Calculations on CaNi4Au8 in #139 with r²SCAN yield a Fermi-level density of states of 0.58 per eV per atom.
Calculations on Sc6PTe3S2 in C2/m with r²SCAN yield a Fermi-level density of states of 0.41 per eV per atom.